I3InZn [No. 12] by optB88-vdW (remark: doubtful: it includes the strain energy of another functional's geometry) => formation energy -0.9 eV/atom
Sr2LaInTe4 [P2/m] by r2SCAN => formation energy -1.6 eV/atom
In3AlNP3 [Amm2] by r²SCAN+rVV10 (remark: doubtful: it includes the strain energy of another functional's geometry) => formation energy -0.2 eV/atom
Ga2In2STe5 [No. 8] by SG4 (remark: doubtful: it includes the strain energy of another functional's geometry) => formation energy -0.2 eV/atom
Cu3Li [No. 221] by PET-MAD-S 1.6 (machine-learned potential) => formation energy 0.0 eV/atom
AlAsNa [No. 12] by LDA (remark: doubtful: it includes the strain energy of another functional's geometry) => formation energy -0.4 eV/atom
Gd3Pb7 [No. 65] by PBEsol => formation energy -0.4 eV/atom
S6SnTaZr [No. 8] by rev-vdW-DF2 => formation energy -1.1 eV/atom
As2B6N3Sb [No. 8] by PET-MAD-S 1.6 (machine-learned potential) => formation energy 0.1 eV/atom
CIn2O [No. 166] by PBEsol => formation energy -0.1 eV/atom
MnB2 [P6/mmm] by PBEsol => formation energy -0.3 eV/atom [lab value: formation enthalpy -94.14 kJ/mol (298 K)]
AgAlCuNi [No. 47] by r2SCAN => formation energy -0.1 eV/atom
MoFeIrGe [F-43m] by PET-OMat-S (machine-learned potential) (remark: not the ground state) => formation energy 0.0 eV/atom
Ba2IrN6 [Fm-3m] by LDA (remark: doubtful: it includes the strain energy of another functional's geometry) => formation energy 0.6 eV/atom
Fe5Hg [No. 65] by HSE06 => formation energy 0.1 eV/atom
Ag3Ta5 [No. 12] by LDA (remark: doubtful: it includes the strain energy of another functional's geometry) => formation energy 0.4 eV/atom